First-principles data

Q: What does optPBE-vdW give for Cs2InCrI3Cl3 (Fmm2) (remark: doubtful: it includes the strain energy of another functional's geometry)?
A: The mixing energy relative to Cs2InCrCl6 and Cs2InCrI6 in the Fm-3m structure is 20.10 meV atom⁻¹.

Q: What does LDA give for Cs2InCrI2Cl4 (I4/mmm) (remark: doubtful: it includes the strain energy of another functional's geometry)?
A: The mixing energy relative to Cs2InCrCl6 and Cs2InCrI6 in the Fm-3m structure is 31.43 meV atom⁻¹.